Calculated properties

| crystal | space group | system | theory | remark | result |
|---|---|---|---|---|---|
| SnZnTi6 | P4/mmm, No. 123 | - | HSE | - | calculated E_gap 0.00 eV |
| AgRh2Y3(110) | P4/mmm, No. 123 | 9.6 Å film | r²SCAN | - | density of states within about 0.2 eV of the Fermi energy 0.600 states/eV per atom |
| AgPd3Te(010) | P21/m, No. 11 | 9.4 Å film | r2SCAN+SOC | - | WF 4.62 eV |
| Sr3Si5 | P31m, No. 157 | neutral H interstitial defect, 24-atom cell, from the pure elements | optB88-vdW | doubtful: it includes the strain energy of another functional's geometry | formation energy E_f -0.04 eV |